Simulation summary

r2SCAN+D3(BJ)-ATM run on Ca2Zn2AsS2Cl (Imm2) (remark: doubtful: it includes the strain energy of another functional's geometry) finished: heat of formation = -1.38 eV atom⁻¹
MS0 run on BaPdSiGe2 (I4mm) finished: heat of formation = -0.54 eV atom⁻¹
r2SCAN+D3(BJ) run on Sn3S5Se (No. 8) finished: heat of formation = -0.57 eV atom⁻¹
DFT-r2SCAN run on CuIr2Mg6 (No. 164) finished: heat of formation = -0.25 eV atom⁻¹
DFT (LDA) run on MgCd4Se5 (I-4) (remark: doubtful: it includes the strain energy of another functional's geometry) finished: heat of formation = -0.66 eV atom⁻¹
SCAN run on NaCdIrH6 (F-43m) finished: heat of formation = -0.29 eV atom⁻¹
DFT-r2SCAN run on ZrTaSi4 (No. 8) finished: heat of formation = -0.02 eV atom⁻¹
DFT-PBEsol run on CaInCrF6 (P312) finished: heat of formation = -2.81 eV atom⁻¹
MACE-MPA-0 (machine-learned potential) run on Ga4Ta2Zr (No. 139) finished: heat of formation = -0.33 eV atom⁻¹
PET-OMat-S (machine-learned potential) run on AlInLi2S2Se2 (No. 5) finished: heat of formation = -1.06 eV atom⁻¹
r2SCAN+rVV10 run on Ge4As7N (No. 146) finished: heat of formation = 0.23 eV atom⁻¹
DFT (LDA) run on SnZrBa2O6 (No. 225) finished: heat of formation = -3.23 eV atom⁻¹
DFT-PBEsol run on SnZnF6 (No. 148) finished: heat of formation = -2.06 eV atom⁻¹
DFT-HSE06 run on Sn2AlGaNi4 (No. 47) finished: heat of formation = -0.29 eV atom⁻¹
DFT (LDA) run on K2NaZnF6 (I4/m) (remark: doubtful: it includes the strain energy of another functional's geometry) finished: heat of formation = -2.58 eV atom⁻¹
PET-OMat-S (machine-learned potential) run on B2Al2P3As (P3m1) finished: heat of formation = -0.19 eV atom⁻¹